Simulation summary

crystal  space group  theory  effective mass of electrons [m_e]
C19H16N4S  P-1  r²SCAN+rVV10  13.00